Computed values

atomic H adsorbed on GaN(0001), with three F for every four top Ga atoms, coverage 0.95 per nm² by r²SCAN+rVV10 (remark: distant slab atoms move, so it may depend on the cell's size; the slab has an unscreened polarization field; a bond of the surface opens) -> min. d(H–N), adsorbate H to surface N 1.03 Å